DFT results

- Fe4Be3Si(001) surface [I4/mcm]: DFT (PBEsol) surface formation energy 2.7 J/m²
- NbV2Mn6(109) surface [I4/mmm]: DFT (r2SCAN) surface formation energy 1.9 J/m²
- Zn11P6S2(211) surface [I-43m]: r2SCAN+rVV10 (remark: perhaps lowered by a distortion) surface formation energy 0.9 J/m²
- Zr4Ru(210) surface [I4/m]: DFT (r2SCAN) surface formation energy 1.8 J/m²
- thorium oxytelluride(001) surface [P4/nmm]: r2SCAN+rVV10 surface formation energy 0.3 J/m²
- NdMn2SnSi [I4mm], (112) surface: DFT (r2SCAN) surface formation energy 1.1 J/m²
- Na3Co4Sn13(210) surface [Pm-3n], spin-unpolarized: DFT (r2SCAN) surface formation energy 0.7 J/m²
- ordered PrMn2Ge0.25Si0.75C(001) surface [P4mm]: DFT (r2SCAN) surface formation energy 1.1 J/m²
- ordered AlAs0.5P0.5(100) surface [P-4m2]: DFT (r2SCAN) surface formation energy 0.9 J/m²
- calcium metaborate(001) surface [P2_1]: DFT (r2SCAN) surface formation energy 0.9 J/m²
- MnFe6In3GaTiO18(010) surface [Pnn2]: r2SCAN+U (remark: may be polar) surface formation energy 0.9 J/m²
- silica(310) surface [I-42d]: DFT (r2SCAN) surface formation energy 1.0 J/m²; vs experiment: SiO2 (amorphous): mean surface energy 0.26 J/m² (siloxane (Si-O-Si) surface)